bare alpha-MoO3(010), recoil ejection of O from the surface, kick along the outward normal to the O atom, which has 2 O-Mo bonds to the surface and lies 1.95 Å below the highest atom, 1.29 nm² cell at 0 K, one trajectory after a recoil of 10.34 eV by r2SCAN molecular dynamics => local magnetic moment in the atomic spheres of the O at 4.88 fs 0.00 μB, local magnetic moment in the atomic spheres of the O at 10.13 fs 0.00 μB, local magnetic moment in the atomic spheres of the O at 15.29 fs 0.00 μB, local magnetic moment in the atomic spheres of the O at 22.89 fs 0.85 μB, local magnetic moment in the atomic spheres of the O at 32.34 fs 1.17 μB, local magnetic moment in the atomic spheres of the O at 44.76 fs 1.34 μB